First-principles data

[OFR2] lutetium polonide (LuPo) (Fm-3m): calculated bandgap energy = 0.0 eV
[sX-LDA] (010)-oriented AlGaBAs3 surface (Cm), 9.4 Å thick layer: E_vac − E_CBM = 4.5 eV